Computed values

Calculations on the reaction CH2CH2N(CH2)CH2* → CH2CHN(CH2)CH2* + H* on Al-terminated Ni2Al3(10-11) with optB88-vdW//rev-vdW-DF2 (remark: the same calculation in rev-vdW-DF2 missed its lab check) yield an activation energy (E$_{a}$) relative to the adsorbed reactant state of 1.01 eV.